DFT results

Ba2CoSe2O6Cl2 (Pnnm) / HSE06 / ε_∞ 3.28 / refractive index n 1.81 / birefringence magnitude 0.078 / below-gap reflectance 0.083 / electronic polarizability 23.9 Å³ per formula unit
V2Zn4O9 (P2_1) / r²SCAN (remark: signs depend on the cell's orientation) / SHG tensor component d14 1.21 pm/V / SHG tensor component d23 0.40 pm/V / SHG tensor component d16 -0.29 pm/V / SHG tensor component d22 0.14 pm/V
Zn4MgS5 (P3m1) / r²SCAN / ε_∞ 5.03 / ionic dielectric constant 3.03 / refractive index n 2.24 / birefringence magnitude 0.003 / below-gap reflectance 0.147 / electronic polarizability 27.6 Å³ per formula unit
RuOF3 (P212121), at 600 K / r²SCAN / median mean free path of heat-carrying phonons 11 nm / median speed of heat-carrying phonons 2.4 km s⁻¹ / median relaxation time of heat-carrying phonons 4.0 ps
Ni4HfAs2 (P4_2/mnm) / r²SCAN / E_form -0.5 eV per atom
Lu2Ba3O6 (I4/mmm) / r²SCAN / total (electronic + ionic) dielectric constant 23
Au2ZnF8 (P2_1/c) / r²SCAN / wavenumber of the most intense infrared band 556 1/cm / intensity of the strongest IR band 783 km/mol / infrared intensity sum 2059 km/mol / highest polar LO phonon frequency 649 1/cm
IrZnAsO6 (P-31c), calculated at 300 K / r²SCAN / phonon thermal conductivity 7.0 W m⁻¹ K⁻¹ / κ_L (isotopically pure) 7.0 W m⁻¹ K⁻¹ / lattice thermal conductivity at a crystallite size of 100 nm 4.7 W m⁻¹ K⁻¹ / lattice component of thermal diffusivity 2.4 mm²/s / isochoric heat capacity Cv 2.90 MJ/(m³ K) / heat-capacity-weighted anharmonic linewidth-to-frequency ratio in percent 1.9